Calculations on the reaction C2H5O* + H* → EtOH at a full inhibitor layer of ethanol (bound by EtOH + OH* → C2H5O* + H2O; 3.4 per nm²) on amorphous SiO2 with 4.1 OH per nm² (1.45 nm² cell) with HSE06-D3(BJ)//r²SCAN+rVV10 (remark: r2SCAN+rVV10 missed its lab check on layers' densities and losses; a lower path may exist; one patch of a glass that a learned potential made; the products lie above the transition state; the slab has a lower form) yield an activation barrier of 1.62 eV.

With ωB97M-V//r²SCAN+rVV10 with a CCSD(T) cluster correction, we obtain for the etch step (*Si)2(*SiH)SiH + H2O(g) + NH3(g) → (*Si)2(*SiH)Si(OH) + H2(g) + NH3(g) (H2O replacing H, with NH3 as the proton's relay) on Si(100)-(2×1), with one H on each dimer atom (1.18 nm² cell) (remark: r2SCAN+rVV10 missed its lab check on barriers; the saddle may be that of another motion) an energy barrier from the adsorbed state of 0.99 eV, a ΔETS (relative to the separated reactants) of 0.32 eV, a barrier for the reverse step, starting from the adsorbed products of 1.29 eV and a largest cumulative energy rise from any state to a later one on the reaction and desorption pathway of 1.05 eV.

Calculations on the ligand transfer F* + Al(CH3)3 → CH3* + AlF(CH3)2, which hands CH3 to a top Si atom (originally bonded to 3 N and 1 F) on (0001) face of beta-Si3N4 bearing 6.0 fluorine atoms and 6.0 NH per square nanometer (1.50 nm² surface cell) with r²SCAN+rVV10 (remark: this method missed its lab check on barriers; a higher saddle may lie on the way) yield an energy barrier from the adsorbed state of 1.46 eV, a ΔETS (relative to the separated reactants) of 0.74 eV, a barrier for the reverse step, starting from the adsorbed products of 1.69 eV and a largest cumulative energy rise from any state to a later one on the reaction and desorption pathway of 1.46 eV.

Calculations on the reaction O-H* + Ru(EtCp)(dmpd) → O-Ru(EtCp)* + Hdmpd (Ru(EtCp)(dmpd) = (2,4-dimethylpentadienyl)(ethylcyclopentadienyl)ruthenium) on OH-terminated amorphous TiO2 (4.1 OH nm⁻²) (1.46 nm² supercell) with HSE06-D3(BJ)//r²SCAN+rVV10 (remark: r2SCAN+rVV10 missed its lab check on barriers; a lower path may exist; one patch of a glass that a learned potential made) yield a reaction barrier from the adsorbed state of 0.95 eV and a saddle-point energy relative to the isolated reactants of -0.75 eV.

With rev-vdW-DF2//r²SCAN+rVV10, we obtain for the reaction ZnEt2 → C4H9Zn* + H* (by C-H scission, on the surface's metal atoms; ZnEt2 = diethylzinc) on bare TiN(100) surface (1.16 nm² supercell) (remark: r2SCAN+rVV10 missed its lab check on barriers) a reaction barrier from the adsorbed state of 1.77 eV and a saddle-point energy relative to the isolated reactants of 0.86 eV.

With HSE06-D3(BJ)//r²SCAN+rVV10 with a CCSD(T) cluster correction, we obtain for the reaction SiHCl3(g) → SiHCl2* + Cl* (dissociative adsorption) at two bonded surface atoms (bare Ge and bare Ge) on otherwise H-passivated Si(110) surface (1.25 nm² surface cell) (remark: r2SCAN+rVV10 missed its lab check on barriers) an energy barrier measured from the adsorbed state of 0.52 eV, an energy of the transition state above the separated reactants of 0.08 eV, a reverse activation energy of 1.85 eV and an overall reaction barrier, maximum energy rise from any state to a subsequent state of 0.52 eV.

Calculations on the reaction O-H* + SiMe2(nBu)(NMe2) → O-SiMe2(nBu)* + HNMe2 (SiMe2(nBu)(NMe2) = butyl(dimethylamino)dimethylsilane) on amorphous Al2O3 with 7.2 OH per nm² (2.22 nm² cell) with optB88-vdW//r²SCAN+rVV10 (remark: r2SCAN+rVV10 missed its lab check on barriers; a lower path may exist; one patch of a glass that a learned potential made; the slab has a lower form) yield a reaction barrier from the adsorbed state of 1.01 eV and a saddle-point energy relative to the isolated reactants of -0.59 eV.

With r²SCAN+rVV10, we obtain for the reaction BH2* → BH* + H* (decomposition of an adsorbed fragment; the group's H moves to a surface Ge atom that is three or more bonds from its site, and its B atom bonds to a surface Ge atom that is bonded to its site) at the two atoms of one dimer (Ge-BH2 and Ge-H) on otherwise clean Ge(001)-2×1 at ε∥ = +1.5% (2.64 nm² surface cell) (remark: this method missed its lab check on barriers; the surface rearranged as it relaxed) an activation energy of 1.72 eV and a reverse activation energy of 1.22 eV.

Calculations on the reaction [C4H10O3P]H* + MoO2Cl2 → [C4H10O3P]MoOCl2(OH)* at a full inhibitor layer of butylphosphonic acid (bound by BuPO3H2 → PC4H10O3* + ½ H2; 5.7 per nm²) on bare Ru(0001) surface (1.57 nm² supercell) with r²SCAN+rVV10 (remark: not checked against measurements; an inhibitor lifts off the surface, over an unknown barrier; an unconfirmed saddle; its electronic state is in doubt; the adsorbed precursor is ionized, so this holds only at about one per cell; the reference layer relaxed to a lower form) yield a reaction barrier from the adsorbed state of 1.32 eV.